RbRa4F10 (I4/mmm, tetragonal); DFT (r2SCAN); saturation magnetization: 0.035 T; spin polarisation at the Fermi level: -100 %